Simulation summary

pristine W(100), one impact of a neutral 8 eV He atom, incident along the normal, on a line that passes 0.90 Å from W at the top and 1.31 Å from W 1.5 Å below the top, slab at 0 K, at the moment of the greatest force on the projectile; DFT (r2SCAN) (remark: not checked against measurements; one trajectory, not a mean); potential energy (relative to the slab at rest and the projectile far away): 5.79 eV
pristine Pt(111), one impact of a neutral 4 eV Xe atom, incident at 45° from the normal, on a line that passes 1.84 Å from Pt at the top and 1.91 Å from Pt at the top, slab at 0 K, at the moment of the greatest force on the projectile; r2SCAN+rVV10 on r2SCAN geometries (remark: not checked against measurements; one trajectory, not a mean); potential energy (relative to the slab at rest and the projectile far away): 1.10 eV